Calculated properties

* Mg2Co3Ga in R-3m, +1% biaxial strain in the (0001) plane: HSE06 hybrid DFT average DOS within approximately ±0.2 eV of the Fermi level 0.192 states/eV per atom, degree of spin polarisation around EF 31.32 %, highest spin magnetic moment among all atomic sites 2.027 Bohr magnetons
* Li3TaSe2Te2 in Cmm2: DFT (PBEsol) bulk elastic modulus 9 GPa